compound; symmetry; method; absolute value of the nuclear quadrupole coupling constant of indium [MHz]; highest In NQR frequency [MHz]
K2NaInSb2; Cmce, orthorhombic; r2SCAN+rVV10; 20.4; 3.38